{"formula": "Cu8ZnCoTa6O24", "sg": "R3, No. 146", "xc": "r2SCAN+U", "largest atomic moment [μB]": 2.62, "magnetisation [T]": 0.00, "lead of parallel spins over the best other order [meV per magnetic atom]": -4}
{"formula": "Ni4SiB", "sg": "P4/nbm, No. 125", "xc": "r²SCAN", "net moment [μB per atom]": 0.00}
{"formula": "PdPtS2", "sg": "P4_2/m, No. 84", "xc": "r²SCAN", "volume [Å³ per atom]": 17.3}
{"formula": "MgTiO2F2", "sg": "Cmmm, No. 65", "xc": "r²SCAN", "density [g/cm³]": 3.67, "energy above competing phases [meV/atom]": 104, "cohesive energy [eV/atom]": 5.78}
{"formula": "LaAgTi2O6", "sg": "R32", "xc": "DD-r2SCANH with spin-orbit coupling", "excess of the least direct gap over the band gap by DD-r2SCANH [eV]": 0.06}
{"formula": "KSbO2", "sg": "Pbcm, No. 57", "case": "gap: G0W0", "xc": "derived from HSE06, and from the Bethe-Salpeter equation (on r2SCAN's bands, from G0W0's gap), with any spin-orbit correction", "photon energy of the first bright exciton, with its try's spin-orbit shift [eV]": 3.68}
{"formula": "DyGaI3Br", "sg": "P2_1/c, No. 14", "xc": "HSE", "remark": "4f levels left out", "computed least direct gap [eV]": 3.10, "computed band gap with spin-orbit coupling [eV]": 2.99}
{"formula": "Mg4W3Mo3O16", "sg": "P3m1, No. 156", "case": "compare: mixture", "xc": "PBEsol against the same mixture relaxed again", "energy in PBEsol above the mixture of its competing phases [meV per atom]": 2}
{"formula": "SrCaTa2Nb2O12", "sg": "P-3, No. 147", "xc": "r2SCANh", "computed least direct gap [eV]": 5.41, "computed band gap with spin-orbit coupling [eV]": 5.41, "density [g/cm³]": 5.81, "energy above competing phases [meV/atom]": 39}
{"formula": "BaAu2SnS4", "sg": "I222, No. 23", "xc": "strained cells' levels (r2SCAN, without spin-orbit coupling)", "holes' deformation potential [eV]": 3.4}
{"formula": "scheelite-type sodium metaperiodate", "xc": "r2SCAN+rVV10", "bulk modulus [GPa]": 39}
{"formula": "Cs4Zn2SnGeTe8", "sg": "F222, No. 22", "xc": "r2SCAN+rVV10", "bulk modulus [GPa]": 14}